HSE06//r2SCAN+rVV10 gives the reaction HBr(g) → HBr(surface, split or whole) on originally pristine α-quartz SiO₂(0001) siloxane surface that has adsorbed 7.0 HBr per square nanometer (surface area of 1.44 nm² per cell) (remark: not checked against measurements; a rebuilt layer, which a real surface needn't reach) a mean reaction energy (from zero up to this coverage) of -0.23 eV and a mean reaction energy (from 4.9 per nm² up to this coverage) of 0.26 eV. scalar-relativistic CCSD(T) gives the O + Na system (two neutral atoms in free space) (head-on impact, CM-frame energies, lowest electronic state obtained) (remark: not checked against measurements; less sure, as one determinant describes the pair poorly) a distance of closest approach (at 10 eV) of 1.174 Å. r2SCAN predicts that interstitial Na at the intrinsic stacking fault on (111) in cubic GaN in No. 216 (charge state +1) (remark: not checked against measurements) has a segregation energy (on the lowest site in the fault, negative if bound, from the side of the polar fault on which the guest's energy is lower) of -0.843 eV. transition-state theory on CCSD(T)//PBE0-D3(BJ) predicts that the gas-phase reaction Hf(NMe2)3(O2CH) → HfH(NMe2)3 + CO2 (remark: not checked against measurements) has a log10 of the high-pressure rate constant in s⁻¹ (200 °C) of -7.9, a log10 of the high-pressure rate constant in s⁻¹ (300 °C) of -4.2 and a log10 of the high-pressure rate constant in s⁻¹ (400 °C) of -1.6.